Calculated properties

subsurface interstitial F under the Si-terminated CoSi2(111) surface (the most weakly bound atom of an adsorbed layer of 4.0 F atoms/nm² (2 per cell), with the others left on the surface, most stable site 2.58 to 5.16 Å deep) was studied in RPBE on rescaled rev-vdW-DF2 geometries (remark: the same calculation in rev-vdW-DF2 missed its lab check on pure metals; the thin clean slab is slightly more stable with its upper planes slid; a whole plane shifted sideways, so it may depend on the slab's size), where its energy referenced to fluorine adsorbed on the surface equals 4.02 eV.

Al/Sc-terminated Al3Sc(111) with F in a subsurface interstitial position (weakest-bound of 9 F_ads per cell (10.3 nm⁻²) taken to its lowest-energy F_sub site ≤ 2.15 Å deep, the rest remaining F_ads) was studied in rev-vdW-DF2 (remark: this method missed its lab check on pure metals; reference state: metastable, as a structure with a displaced host atom lies lower), where its energy referenced to fluorine adsorbed on the surface equals 1.24 eV.

subsurface interstitial F under the Al/Ni-terminated NiAl(110) surface (1.4 F atoms/nm², most stable site up to 2.15 Å deep) was studied in rev-vdW-DF2 (remark: this method missed its lab check on pure metals; reference state: has an imaginary mode, so a lower structure may lie near), where its energy referenced to fluorine adsorbed on the surface equals 3.20 eV.